Computed values

Crystal	Symmetry	Method	Lowest q = 0 optical phonon frequency ν_opt (minus sign if imaginary) [1/cm]
GeSb2S4	I-4m2	PET-MAD-S 1.6 (machine-learned potential)	-196.2